Q: What does WC give for tetragonal K₂BaS₂ (I4/mmm, tetragonal) (remark: without LO-TO splitting)?
A: The highest optical phonon frequency at Γ is 242 cm^-1.

Q: What does r2SCAN+D3(BJ) give for Mg2H2O3 (P-3m1) (-3% uniaxial strain along [11-20]) (remark: without LO-TO splitting)?
A: The highest optical phonon frequency at Γ is 3896 cm^-1.

Task: estimate the SevenNet-0 (machine-learned potential) result for orthorhombic CuCd (Pnma, orthorhombic) (in the PdCd lattice) (remark: without LO-TO splitting).
Answer: highest optical phonon frequency at Γ 156 cm^-1

Q: What does GFN1-xTB (tight binding) give for tetragonal Si₅CGe₄ (I4̄m2, tetragonal) (remark: without LO-TO splitting)?
A: The highest optical phonon frequency at Γ is 428 cm^-1.

Task: estimate the DFT-PBEsol result for monoclinic Ca₃Cd₂As₄ (C2/m, monoclinic) (in the Ca₃Cd₂P₄ lattice) (remark: without LO-TO splitting).
Answer: highest optical phonon frequency at Γ 236 cm^-1

Task: estimate the GFN1-xTB (tight binding) result for rhombohedral InGa₃PAs₃ (R3m, rhombohedral) (+3% [11̄00] uniaxial strain) (remark: without LO-TO splitting).
Answer: highest optical phonon frequency at Γ 336 cm^-1

Q: What does optB88-vdW give for L21 NbRu₂Al (remark: without LO-TO splitting)?
A: The highest optical phonon frequency at Γ is 286 cm^-1.

Q: What does PET-MAD-S 1.6 (machine-learned potential) give for tetragonal BaAg₂As₂ (P4/mmm, tetragonal) (remark: without LO-TO splitting)?
A: The highest optical phonon frequency at Γ is 150 cm^-1.

Task: estimate the MACE-MPA-0 (machine-learned potential) result for MgPt2Ni (Cmmm) (+6.75% shear strain between [010] and [100]) (remark: without LO-TO splitting).
Answer: highest optical phonon frequency at Γ 334 cm^-1

Q: What does HSE06+D3(BJ) give for trigonal HgB₂C₈P₈ (P3̄m1, trigonal) (remark: without LO-TO splitting)?
A: The highest optical phonon frequency at Γ is 1500 cm^-1.

Task: estimate the DFT (r2SCAN) result for delafossite YCuO₂ (R3̄m, rhombohedral) (remark: without LO-TO splitting).
Answer: highest optical phonon frequency at Γ 679 cm^-1

Task: estimate the DFT-PBEsol result for Hf4CuGeN2 (P-6m2) (remark: without LO-TO splitting).
Answer: highest optical phonon frequency at Γ 529 cm^-1

Q: What does HSE06+D3(BJ) give for triclinic AuSeH (P1̄, triclinic) (remark: without LO-TO splitting)?
A: The highest optical phonon frequency at Γ is 4107 cm^-1.

Q: What does DFT (r2SCAN) give for tetragonal La₃LuCu₄O₄ (I4mm, tetragonal) (remark: without LO-TO splitting)?
A: The highest optical phonon frequency at Γ is 587 cm^-1.

Q: What does PET-OMat-S (machine-learned potential) give for tetragonal TiNbCoAl₅ (P4/mmm, tetragonal) (remark: without LO-TO splitting)?
A: The highest optical phonon frequency at Γ is 362 cm^-1.

Q: What does MACE-MPA-0 (machine-learned potential) give for Nb4Mo3Pt (Pmmm) (+4.5% biaxial strain in the (001) plane, other dimensions held) (remark: without LO-TO splitting)?
A: The highest optical phonon frequency at Γ is 204 cm^-1.

Q: What does DFT-PBEsol give for tetragonal CsCd₄P₃ (P4/mmm, tetragonal) (remark: without LO-TO splitting)?
A: The highest optical phonon frequency at Γ is 264 cm^-1.

Q: What does MACE-MPA-0 (machine-learned potential) give for tetragonal SrTiSb (I4/mmm, tetragonal) (remark: without LO-TO splitting)?
A: The highest optical phonon frequency at Γ is 163 cm^-1.

Task: estimate the MACE-MPA-0 (machine-learned potential) result for Mn2OsSi (Pmmm) (+2.4% biaxial strain in the (100) plane) (remark: without LO-TO splitting).
Answer: highest optical phonon frequency at Γ 286 cm^-1

Q: What does MACE-MPA-0 (machine-learned potential) give for tetragonal ScMn₂Si₂ (I4/mmm, tetragonal) (remark: without LO-TO splitting)?
A: The highest optical phonon frequency at Γ is 413 cm^-1.

Q: What does DFT-PBEsol give for SrScF5 (P-1) (on the lattice of SrAuF5) (remark: without LO-TO splitting)?
A: The highest optical phonon frequency at Γ is 547 cm^-1.

Task: estimate the DFT (r2SCAN) result for tetragonal AgGa₂Ge (P4/mmm, tetragonal) (remark: doubtful: it relaxed to a cell whose proportions differ from the given one's by over 8%; without LO-TO splitting).
Answer: highest optical phonon frequency at Γ 139 cm^-1

Q: What does DFT-PBEsol give for Zn5S4Te (I-4m2) (remark: without LO-TO splitting)?
A: The highest optical phonon frequency at Γ is 318 cm^-1.

Q: What does DFT (r2SCAN) give for monoclinic TlLiCd₃O₄ (Cm, monoclinic) (remark: without LO-TO splitting)?
A: The highest optical phonon frequency at Γ is 537 cm^-1.

Q: What does vdW-DF2 give for RbLi2As (R-3m) (remark: without LO-TO splitting)?
A: The highest optical phonon frequency at Γ is 400 cm^-1.

Q: What does PET-OMat-S (machine-learned potential) give for rhombohedral NiGeO₃ (R3c, rhombohedral) (in the NiSnO₃ lattice) (remark: without LO-TO splitting)?
A: The highest optical phonon frequency at Γ is 578 cm^-1.

Q: What does DFT-PBEsol give for rhombohedral TiV₅C₃ (R3, rhombohedral) (remark: without LO-TO splitting)?
A: The highest optical phonon frequency at Γ is 717 cm^-1.

Q: What does hybrid DFT (HSE06) give for BaSrPt2Ge6 (Amm2) (remark: without LO-TO splitting)?
A: The highest optical phonon frequency at Γ is 238 cm^-1.

Task: estimate the hybrid DFT (HSE06) result for D022 TaAl3 (I4/mmm) (remark: without LO-TO splitting).
Answer: highest optical phonon frequency at Γ 364 cm^-1

Task: estimate the hybrid DFT (HSE06) result for Cs2SrZnBr6 (Fm-3m) (remark: without LO-TO splitting).
Answer: highest optical phonon frequency at Γ 173 cm^-1

Q: What does DFT-PBEsol give for Ca3AgSn2 (P4/mmm) (remark: without LO-TO splitting)?
A: The highest optical phonon frequency at Γ is 187 cm^-1.

Task: estimate the hybrid DFT (HSE06) result for tetragonal HfCuZn₆ (P4/mmm, tetragonal) (remark: without LO-TO splitting).
Answer: highest optical phonon frequency at Γ 198 cm^-1